We ran r2SCAN meta-GGA on SiC in P63mc (6H polytype, in tension along [0001], other stresses relaxed) and found that its shortest Si–C bond length at peak stress among bonds present in the unstrained crystal is 1.89 angstrom and its maximum Si–C bond length at peak stress (bonds as defined in the unstrained crystal) is 2.23 angstrom.